Computed values

r²SCAN run on substitutional fluorine impurity (F_O) in amorphous InGaZnO4, four-coordinate oxygen site, bonds of 2.06, 2.21 and 2.24 Å to In and 2.16 Å to Zn before the defect is introduced (remark: a learned potential made the glass; not checked against measurements; one site in one model; in a larger cell the conduction band may take its electrons; includes a lasting rearrangement of the glass) finished: (+/-) charge transition level below the CBM = -1.54 eV
r2SCAN+rVV10 run on Sn(NMe2)4 adsorbed on amorphous SiO2 with 4.1 OH per nm², molecularly adsorbed at 0.69 per nm² (remark: one small patch, and a learned potential made the glass; the surface is metastable, as it has a lower form; at best metastable, as a reacted form is lower in r2SCAN+rVV10) finished: shortest O-H···N hydrogen bond length, from surface H to acceptor N = 1.43 Å, largest Δr(Sn–N) upon adsorption = 0.070 Å, largest Δr(C–N) upon adsorption = 0.023 Å